Calculated properties

Crystal; System; Method; Remark; Quadrupole coupling C_Q of ¹⁷O [MHz]
amorphous InGaZnO4 generated with a cooling rate of 3 K/ps; "O atom (bonded to 2 In and 1 Ga; to 2 In, 1 Ga and 1 Zn without the defect; 2.42 Å from the defect) at an O vacancy holding one H (charge -1; as H on metal; the missing O was bonded to 3 In; nearest metals In at 1.6 Å, In at 2.1 Å, In at 2.2 Å, Ga at 2.9 Å and Ga at 3.5 Å)"; LAK on r²SCAN geometries; "such values missed their lab check; a learned potential made the glass; metals trap two of the electrons, and in HSE06 such forms are almost never as stable as charge +1"; 3.34